First-principles data

crystal & space group & functional & computed minimum direct band gap [eV] \\
\hline
triclinic HgBaGe₂O₆ & P-1 & r²SCAN & 2.84 \\